DFT results

Ca5Li2 (C2/c) | MACE-MPA-0 (machine-learned potential) (remark: doubtful) | G_VRH: 8.48 GPa | Hill-averaged Young's modulus: 21.43 GPa | VRH Poisson's ratio: 0.263 | polycrystalline longitudinal elastic wave velocity vl: 4.367 km/s | polycrystalline transverse sound velocity: 2.477 km/s | θD^el: 246.6 K
La3Tl4Sn2 (C2/m) | PET-OMat-S (machine-learned potential) | G_VRH: 23.83 GPa | Hill-averaged Young's modulus: 61.16 GPa | VRH Poisson's ratio: 0.283 | polycrystalline longitudinal elastic wave velocity vl: 3.011 km/s | polycrystalline transverse sound velocity: 1.656 km/s | θD^el: 174.5 K
Fe2 Ni9 Pb1 (P4/mmm) | MACE-MPA-0 (machine-learned potential) | G_VRH: 79.40 GPa | Hill-averaged Young's modulus: 207.3 GPa | elastic stiffness coefficient c11: 257.3 GPa | elastic stiffness coefficient c12: 139.0 GPa | elastic stiffness coefficient c13: 140.6 GPa | elastic stiffness coefficient c33: 241.1 GPa
Ag1 Cd1 Cs1 S2 (I-4m2) | SevenNet-0 (machine-learned potential) | G_VRH: 9.55 GPa | Hill-averaged Young's modulus: 24.82 GPa | elastic stiffness coefficient c11: 43.69 GPa | elastic stiffness coefficient c12: 10.87 GPa | elastic stiffness coefficient c13: 12.55 GPa | elastic stiffness coefficient c33: 28.97 GPa
Ga12 Ti1 (Im-3) | PET-OMat-S (machine-learned potential) | G_VRH: 11.01 GPa | Hill-averaged Young's modulus: 31.01 GPa | elastic stiffness coefficient c11: 68.51 GPa | elastic stiffness coefficient c12: 49.86 GPa | elastic stiffness coefficient c44: 12.31 GPa | VRH Poisson's ratio: 0.408
Mg1 Sb2 Sr1 Zn1 (Cmc21) | PET-MAD-S 1.6 (machine-learned potential) | G_VRH: 23.65 GPa | Hill-averaged Young's modulus: 59.95 GPa | VRH Poisson's ratio: 0.268 | polycrystalline longitudinal elastic wave velocity vl: 3.809 km/s | polycrystalline transverse sound velocity: 2.146 km/s | θD^el: 236.3 K
Al1 Ga1 In1 N3 (P3m1) | DFT-PBEsol | G_VRH: 82.36 GPa | Hill-averaged Young's modulus: 212.4 GPa | elastic stiffness coefficient c11: 297.8 GPa | elastic stiffness coefficient c12: 105.5 GPa | elastic stiffness coefficient c13: 87.01 GPa
In2Ga2PAs3 (F-43m) | PET-OMAD-S (machine-learned potential) | G_VRH: 29.85 GPa | Hill-averaged Young's modulus: 76.85 GPa | elastic stiffness coefficient c11: 85.94 GPa | elastic stiffness coefficient c12: 47.40 GPa | elastic stiffness coefficient c44: 40.02 GPa | VRH Poisson's ratio: 0.287
Mo1 Ta1 (Fd-3m) | EAM (force field) | G_VRH: 94.09 GPa | Hill-averaged Young's modulus: 248.3 GPa | elastic stiffness coefficient c11: 340.6 GPa | elastic stiffness coefficient c12: 174.0 GPa | elastic stiffness coefficient c44: 102.0 GPa | VRH Poisson's ratio: 0.320
Ga3 Hf1 Pd4 (R-3m) | PET-OMAD-S (machine-learned potential) | G_VRH: 29.33 GPa | Hill-averaged Young's modulus: 82.51 GPa | elastic stiffness coefficient c11: 212.4 GPa | elastic stiffness coefficient c12: 124.5 GPa | elastic stiffness coefficient c13: 122.6 GPa | elastic stiffness coefficient c33: 172.1 GPa
Co1 Pd6 Si7 (P4/mmm) | PET-OMat-S (machine-learned potential) | G_VRH: 18.57 GPa | Hill-averaged Young's modulus: 53.68 GPa | elastic stiffness coefficient c11: 197.6 GPa | elastic stiffness coefficient c12: 141.6 GPa | elastic stiffness coefficient c13: 153.0 GPa | elastic stiffness coefficient c33: 194.4 GPa
Ba2 Ni1 O6 Pt1 (P3m1) | DFT-PBEsol | G_VRH: 21.93 GPa | Hill-averaged Young's modulus: 59.71 GPa | elastic stiffness coefficient c11: 137.5 GPa | elastic stiffness coefficient c12: 50.31 GPa | elastic stiffness coefficient c13: 22.47 GPa
Ca8 Rh1 (Fm-3m) | DFT-PBEsol | G_VRH: 8.84 GPa | Hill-averaged Young's modulus: 23.06 GPa | elastic stiffness coefficient c11: 26.89 GPa | elastic stiffness coefficient c12: 15.89 GPa | elastic stiffness coefficient c44: 12.16 GPa | VRH Poisson's ratio: 0.303
Al2 Ga3 P2 Sb3 (I-4m2) | DFT-PBEsol | G_VRH: 35.48 GPa | Hill-averaged Young's modulus: 89.58 GPa | elastic stiffness coefficient c11: 117.8 GPa | elastic stiffness coefficient c12: 25.48 GPa | elastic stiffness coefficient c13: 45.99 GPa
Br2 Ca1 Cl1 Rb1 (Cmcm) | PET-MAD-S 1.6 (machine-learned potential) | G_VRH: 12.15 GPa | Hill-averaged Young's modulus: 30.66 GPa | VRH Poisson's ratio: 0.262 | polycrystalline longitudinal elastic wave velocity vl: 3.388 km/s | polycrystalline transverse sound velocity: 1.924 km/s | θD^el: 199.6 K
Co1 Ir1 Zr2 (P4/mmm) | PET-OMat-S (machine-learned potential) | G_VRH: 39.87 GPa | Hill-averaged Young's modulus: 110.9 GPa | elastic stiffness coefficient c11: 224.4 GPa | elastic stiffness coefficient c12: 119.2 GPa | elastic stiffness coefficient c13: 156.2 GPa | elastic stiffness coefficient c33: 209.1 GPa